compound & symmetry & case & functional & remark & result \\
\hline
NiAl$_{3}$ & Pmmm & -0.8% isotropic strain within the (010) plane & r²SCAN & - & density of states within about 0.2 eV of the Fermi level 0.387 states/eV per atom; mean Fermi velocity 7.485 10⁵ m/s; energy relative to the unstrained cell 1.155 meV/atom; mean in-plane stress, positive in tension -1.851 GPa \\
PbGe$_{2}$Br$_{6}$ & C2/m & - & r2SCAN+rVV10 & - & calculated smallest direct gap 2.520 eV \\
La$_{2}$Bi$_{4}$O$_{9}$ & C2 & - & vdW-DF-C09 & - & calculated band gap 1.70 eV \\
Ba2SrWS6 & C2/m & - & PBEsol & - & energy of formation -1.40 eV/atom \\
Ni$_{3}$ZnAl$_{2}$ & P4/mmm & - & HSE12 & - & calculated band gap 0.00 eV \\
Ba$_{3}$ZnTaNbO$_{9}$ & P3m1 & - & MACE-MPA-0 (machine-learned potential) & - & energy of formation -2.89 eV/atom \\
Cu2CaGeTe4 & Aem2 & - & PBEsol & - & density 5.598 g/cm³; mean distance to the nearest neighbour 2.615 Å; lattice constant a 8.213 Å; lattice constant b 9.091 Å; lattice constant c 11.92 Å \\
CaN$_{6}$ & Fddd & - & PBEsol & doubtful & hole mass (harmonic mean over directions) 5.596 m_e \\
Cs$_{2}$ZrI$_{6}$ & Fm-3m & - & PBEsol+SOC & - & calculated band gap 1.48 eV \\
TiGe$_{3}$ & Cmcm & - & HSE06 & - & energy of formation -0.20 eV/atom \\
Ag$_{4}$NpO$_{5}$ & I4/m & - & PBEsol+U & - & density of states within about 0.2 eV of the Fermi level 0.108 states/eV per atom \\
PdNi5Te6Se2 & R3m & +1% biaxial strain in the (0001) plane & r²SCAN & - & volume 21.4 Å³/atom \\
Mg$_{4}$WTe$_{3}$O$_{16}$ & C2 & (001) in-plane biaxial strain of -3%, no out-of-plane cell relaxation & r²SCAN & doubtful & hole mass (harmonic mean over directions) 6.249 m_e \\
ordered Mg$_{0.4}$Zn$_{0.6}$S$_{0.4}$Se$_{0.6}$ & Imm2 & - & HSE06 & - & longest distance from Mg to its first shell of neighbours 2.552 Å \\
MgCdZn$_{4}$Te$_{6}$ & P3m1 & - & TASK & - & calculated band gap 2.22 eV \\
Pd12Ag3Sn & P4/mmm & - & PBEsol+DMFT & - & largest lasting moment of a d shell in the paramagnet 0.105 μB; largest instantaneous moment of a d shell 0.681 μB; mass enhancement of the quasiparticles 1.135 \\